Calculations on Zr at the Σ5 (310)[001] symmetric tilt grain boundary in fcc Rh (substituting for Rh 2.9 Å from the boundary plane, one solute atom per 0.91 nm²) with r2SCAN meta-GGA (remark: this method missed its lab check) yield a segregation energy from a substitutional site in bulk Rh (negative if bound) of -0.02 eV.
Calculations on Mo at the coincidence interface of Rh(111) with Si-terminated 3C-SiC(111) (substituting on the most compressed Rh site, one solute atom per 0.75 nm², matched at 4:3 surface cells, rotated by 30°, SiC strained by 0.7% and 0.7%) with r2SCAN meta-GGA (remark: not checked against measurements; an idealized interface, with no sites tried inside the SiC) yield a segregation energy from a substitutional site in bulk Rh (negative if bound) of -0.01 eV.